Computed values

r²SCAN+rVV10 predicts that the reaction Si-CH3 + HF → Si-F + CH4 of one molecule with one Si-CH3 bond in amorphous porous organosilicate (SiCOH) with a 2:3 molar ratio of methyl groups to silicon (Si27C18O45H54 structural model) (at one 1.84 Å bond picked for a low product, with the attacked Si bonded to 3 O and 1 C, and the leaving C to 3 H and 1 Si at angles of 109°, 111° and 113° to the bond, before the molecule comes) (remark: the glass is a bond-switching model) has a Bader charge of the attacked Si of 3.15 e and a Bader charge of the leaving C of -0.76 e.